Calculated properties

At the r²SCAN level, Cr on In's site in InAl3As4 (P-43m) (an ordered alloy) shows a shortest Cr–As bond length, q = +1 of 2.44 Å, an off-centre displacement of the Cr atom at charge +1 of 0.02 Å, a shortest Cr–As bond length, q = 0 of 2.47 Å, an off-centre displacement of the Cr atom at charge 0 of 0.10 Å, a shortest Cr–As bond length, q = -1 of 2.50 Å and an off-centre displacement of the Cr atom at charge -1 of 0.00 Å.